PBEsol ΔSCF on r2SCAN geometries gives a substitutional I impurity at the Te site neighboring a Cd vacancy defect in zinc-blende CdTe (space group F-43m) (charge -1, atom: Cd with 3 Te at 2.81 to 2.82 Å and 1 I at 2.98 Å, 3.0 Å from the defect) (remark: such values missed their lab check, which had only other elements) a Cd 3d XPS chemical shift relative to the defect-free host of 0.00 eV.